1. Mg2Al5 (I4/mmm), -1.2% uniaxial strain along [110]: WC density of states within about 0.2 eV of the Fermi energy 0.386 states/eV per atom
2. GaInN2 (P4/mmm), on the lattice of GaScN2: LAK (remark: doubtful) density of states within about 0.2 eV of the Fermi energy 0.025 states/eV per atom